DFT results

Formula  System  Functional  Remark  Result
elementary step SiClCH3* → SiCH3* + Cl* on the Si-terminated (011) surface of PtSi (axes b < a < c)  -  optB88-vdW//rev-vdW-DF2  not checked against measurements  reaction energy (each species adsorbed separately) -0.39 eV
otherwise H-covered Si(001)-2×1, strained by −1.5% in its plane  reaction Cl* + H* → HCl(g) (recombinative desorption) with one atom from each of two neighbouring top atoms that aren't dimerised (SiH-Cl and SiH-H), 2.29 nm² cell  rev-vdW-DF2//r²SCAN+rVV10  not checked against measurements  reaction energy (to the separated products) 0.85 eV; reaction energy (to the adsorbed products, before desorption) 0.73 eV; desorption energy of the gaseous product 0.12 eV
reaction RhF* + H* → Rh* + HF* on Si-terminated MnP-type RhSi(011) (axes b < a < c)  -  optB88-vdW//rev-vdW-DF2  this method puts whole depositions too far uphill; a bond is so stretched that an adsorbate may be little more than its pieces  reaction energy (each species adsorbed separately) 0.85 eV
the reaction Ti(N(CH3)2)2(NH2)(Cp)* + H* → Ti(N(CH3)2)(NH2)(Cp)* + HN(CH3)2* on N/Ti-terminated TiN(100)  -  RPBE//rev-vdW-DF2  this method puts whole depositions too far uphill  reaction energy (each species adsorbed separately) -1.56 eV
bond scission of adsorbed CH$_3$CHCH$_2$ that gives CH$_3$CHCH* and H* on rhodium (211)  -  r²SCAN+rVV10//rev-vdW-DF2  not checked against measurements; the slab's lower magnetic state isn't used  reaction energy (each species adsorbed separately) -0.03 eV
decomposition of adsorbed Mo(CH2CHCH2)(CO)2 to adsorbed Mo(CO)2 and adsorbed CH2CHCH2 on the Mo(321) surface  -  optB88-vdW//rev-vdW-DF2  this method puts whole depositions too far uphill  reaction energy (each species adsorbed separately) -0.18 eV
Ru (0001), bare  reaction Ru(tmm)(CO)3 → Ru(tmm)(CO)2* + CO* (Ru(tmm)(CO)3 = tricarbonyl(trimethylenemethane)ruthenium) at a full inhibitor layer of benzotriazole (bound by benzotriazole → C6H5N3*; 1.9 per nm²), 1.57 nm² supercell  r²SCAN+rVV10  not checked against measurements; the inhibitors move aside, over an unknown barrier  reaction energy (from the separated reactants to the adsorbed products) -2.59 eV
bare Cu(111)  reaction OctSH → SH* + C8H17* (OctSH = 1-octanethiol), 1.48 nm² cell  r²SCAN+rVV10  not checked against measurements  reaction energy (from the separated reactants to the adsorbed products) -1.76 eV
a-Al$_2$O$_3$ with a surface OH coverage of 7.2 per nm²  reaction MoCl5 → MoCl5* (between the inhibitors) at a full inhibitor layer of bis(dimethylamino)dimethylsilane (bound by SiMe2(NMe2)2 + H* → SiC4H12N* + C2H7N; 1.8 per nm²), 1.11 nm² supercell  rev-vdW-DF2//r²SCAN+rVV10  not checked against measurements; one patch of a glass that a learned potential made; the slab has a lower form  reaction energy (from the separated reactants to the adsorbed products) -1.43 eV
the reaction TiCl4* + H* → TiCl3* + HCl* on Si-terminated C54-TiSi2(111)  -  RPBE//rev-vdW-DF2  this method puts whole depositions too far uphill  reaction energy (each species adsorbed separately) 0.42 eV
ALD surface step Ti(CH$_3$)F$_3$* + H* → TiF$_3$* + CH$_4$* on the Al-terminated γ-TiAl(110) slab  -  optB88-vdW//rev-vdW-DF2  this method puts whole depositions too far uphill  reaction energy (each species adsorbed separately) 0.54 eV
bond scission of adsorbed CH$_3$C(CH)OH that gives CH$_2$C(CH)OH* and H* on platinum (111)  -  optB88-vdW//rev-vdW-DF2  not checked against measurements  reaction energy (each species adsorbed separately) 0.10 eV
a-TiO$_2$ with a surface OH coverage of 4.1 per nm²  reaction [C4H9O3P]H* + MoO2Cl2 → [C4H9O3P]MoO2Cl* + HCl at a full inhibitor layer of butylphosphonic acid (bound by BuPO3H2 + OH* → PC4H10O3* + H2O; 3.4 per nm²), 1.46 nm² supercell  HSE06-D3(BJ)//r²SCAN+rVV10  not checked against measurements; a chelated product may be lower; one patch of a glass that a learned potential made; the separated products may be too high  reaction energy (from the separated reactants to the separated products) 0.24 eV
the reaction cyclo[C(CCH3)CHCHCHCH]* → cyclo[C(CCH3)CCHCHCH]* + H* on Si-terminated CoSi2(111)  -  RPBE//rev-vdW-DF2  not checked against measurements  reaction energy (each species adsorbed separately) -0.08 eV
amorphous Al2SiO5  reaction Si-O + H2O → Si-OH + H-O of one molecule with one Si-O bond, at one 1.6 Å bond picked as typical, with the attacked Si bonded to 4 O, and the leaving O to 2 Si at an angle of 137° to the bond  PBE0-D3(BJ) on r²SCAN+rVV10 geometries  the same calculation in r2SCAN+rVV10 missed its lab check on reaction energies; a learned potential made the glass; other bonds change too; the search is unsure in glasses with a metal; the attacked bond doesn't fully break  reaction energy (from the free gas and the empty glass, negative if favourable) 0.83 eV
(2×1) phase of H-covered Ge(001)  reaction H(g) + H* → H2(g) (abstraction by a radical) at a surface Ge atom, 2.56 nm² surface cell  HSE06-D3(BJ)//r²SCAN+rVV10 with a ωB97M-V cluster correction  not checked against measurements  reaction energy (from the separated reactants to the separated products) -1.45 eV; reaction energy (from the separated reactants to the adsorbed products, before desorption) -1.48 eV; desorption energy of the gaseous product 0.03 eV
adsorbate-free β-Ga$_2$O$_3$(010)  ligand transfer O* + SF4 → O-SF3* + F*, which hands F to a top Ga atom (originally bonded to 3 O), 1.37 nm² surface cell  HSE06-D3(BJ)//r²SCAN+rVV10  not checked against measurements; the surface is metastable, as it has a lower form  reaction energy (from the separated reactants to the product) -2.18 eV
β-Si$_3$N$_4$(0001) with surface group densities of 6.0 nm⁻² for NH$_2$ and 6.0 nm⁻² for NH  etch step (*N)HfF3 + HF(g) → *NH + HfF4(g) (HF breaking the last Hf-N back bond; once the site has reacted with 2 HF; Hf in place of the reacting Si atom; the site also has a dative bond to *NH2), 1.50 nm² surface cell  RPBE//r²SCAN+rVV10  not checked against measurements  reaction energy (from the separated reactants to the separated products) -0.53 eV
reaction Ir(C2H4)(Cp)* → Ir(C2H4)* + (Cp)* on Si-terminated IrSi(011) (axes b < a < c)  -  rev-vdW-DF2  this method puts whole depositions too far uphill  reaction energy (each species adsorbed separately) -0.20 eV
α-cristobalite SiO2(101) with 4.9 single silanols per nm²  reaction O-Si(OEt)3* → O-Si(OH)(OEt)2* + CH2=CH2 (alkene elimination; following O-H* + Si(OEt)4 → O-Si(OEt)3* + EtOH; the grafted Si is bonded to one O of the surface), 1.63 nm² cell  RPBE//r²SCAN+rVV10  not checked against measurements  reaction energy (to the separated products) 0.33 eV; reaction energy (to the separated products, at the best site found) 0.33 eV; reaction energy (to the adsorbed products, before desorption) 0.41 eV; desorption energy of the gaseous product -0.08 eV
SiHCH$_3$(ads) → CH$_3$(ads) + SiH(ads) on TiSi(210) (Si termination, cell axes b < c < a)  -  RPBE//rev-vdW-DF2  not checked against measurements  reaction energy (each species adsorbed separately) 1.03 eV
F atom transfer from adsorbed SiF$_3$ to the Si-terminated NiSi$_2$(111) surface, leaving SiF$_2$*  -  rev-vdW-DF2  not checked against measurements  reaction energy (each species adsorbed separately) 0.36 eV
disordered RuO$_2$ on Ru(0001) with an OH density of 3.8 nm⁻² (ruthenium native-oxide model)  reaction O-H* + Ru(tmm)(CO)3 → O-Ru(CO)3(tmm·H)* (Ru(tmm)(CO)3 = tricarbonyl(trimethylenemethane)ruthenium), 1.57 nm² supercell  rev-vdW-DF2//r²SCAN+rVV10  not checked against measurements; its electronic state is in doubt; one patch of a glass that a learned potential made  reaction energy (from the separated reactants to the adsorbed products) -1.05 eV
the reaction Al(N(CH3)2)3I* → Al(N(CH3)2)3* + I* on Al-terminated Al3Ti(110)  -  rev-vdW-DF2  this method puts whole depositions too far uphill  reaction energy (each species adsorbed separately) -0.46 eV
Co (0001), bare  reaction Hf(NMe2)4 → Hf(NMe2)3* + NMe2* (Hf(NMe2)4 = tetrakis(dimethylamido)hafnium) at a full inhibitor layer of acetylacetone (enol) (bound by Hacac → C5H7O2* + ½ H2; 2.7 per nm²), less one molecule per cell,, 1.47 nm² supercell  rev-vdW-DF2//r²SCAN+rVV10  not checked against measurements; the inhibitors move aside, over an unknown barrier  reaction energy (from the separated reactants to the adsorbed products) -0.67 eV
H atom transfer from adsorbed CH$_3$NH to the Al-terminated RuAl(100) surface, leaving CH$_3$N*  -  optB88-vdW//rev-vdW-DF2  not checked against measurements  reaction energy (each species adsorbed separately) 0.54 eV
Br atom transfer from adsorbed SiBrI$_3$ to the Si-terminated Mo$_3$Si(110) surface, leaving SiI$_3$*  -  r²SCAN+rVV10//rev-vdW-DF2  not checked against measurements  reaction energy (each species adsorbed separately) -0.36 eV
W (110), bare  reaction Hf(OtBu)4 → C16H35HfO4* + H* (by C-H scission; Hf(OtBu)4 = tetrakis(tert-butoxo)hafnium) at a full inhibitor layer of ethanol (bound by EtOH → C2H5O* + ½ H2; 6.7 per nm²), less one molecule per cell,, 1.48 nm² supercell  rev-vdW-DF2//r²SCAN+rVV10  not checked against measurements; the inhibitors move aside, over an unknown barrier; the reference layer relaxed to a lower form  reaction energy (from the separated reactants to the adsorbed products) 0.69 eV
H atom transfer from adsorbed Si$_3$H$_8$ to the Si-terminated NbSi$_2$(10$\bar{1}$2) surface, leaving SiH$_3$SiHSiH$_3$*  -  rev-vdW-DF2  not checked against measurements  reaction energy (each species adsorbed separately) -0.73 eV
the reaction NH2* → NH* + H* on Mo/N-terminated β-Mo2N(001)  -  optB88-vdW//rev-vdW-DF2  not checked against measurements  reaction energy (each species adsorbed separately) -0.21 eV
formation of Al(N(CH$_3$)$_2$)* and H* from AlH(N(CH$_3$)$_2$)* on the NiAl(110) surface terminated by Al and Ni atoms  -  rev-vdW-DF2  this method puts whole depositions too far uphill  reaction energy (each species adsorbed separately) 0.09 eV
Al(111) bearing 0.9 terrace Br per nm²  etch step *AlBr2 + *Br → AlBr3(g) (the Al is an adatom, and takes Br from the terrace), 1.10 nm² surface cell  r²SCAN+rVV10  not checked against measurements  reaction energy (to the separated products) 1.03 eV; reaction energy (to the adsorbed products, before desorption) -0.34 eV; desorption energy of the gaseous product 1.36 eV